DFT results

## Sr3Cu4Al2 [C2/m], Ba substituting for Sr (15-fold site), 1 in 9
hybrid DFT (HSE06) results
energy of substitution: 0.19 eV

## Ag3AsS4 [Pmn21]
DFT (PBEsol) results
computed gap between the highest occupied and lowest unoccupied levels: 0.244 eV